DFT results

SnV₄N₂Se [P6̄m2, #187] was studied in DFT-PBEsol, where its bulk modulus equals 160 GPa.
In₂Pd₂MgBa [P3̄m1, #164] was studied in DFT-PBEsol, where its bulk modulus equals 59 GPa.